Calculated properties

When Ta<sub>2</sub>NbHfGe<sub>2</sub> in Cmcm, no. 63 is calculated with r2SCAN, the mean distance from Nb to its 5 nearest neighbours is 2.752 Å.